Calculated properties

1. trigonal Zr₅Si₂B₄N₂ (0001) surface (P3̄m1, #164): r2SCAN meta-GGA surface formation energy 1.44 J m⁻²
2. orthorhombic radium carbonate (100) surface (Pmmn, #59): r²SCAN+rVV10 surface formation energy 0.49 J m⁻²
3. trigonal Ge₃Te₅ (101̄0) surface (P3̄m1, #164): r2SCAN meta-GGA surface formation energy 0.10 J m⁻²
4. BaLaNiPaO6 (Pc), (11-1) surface: r²SCAN+U surface formation energy 1.00 J m⁻²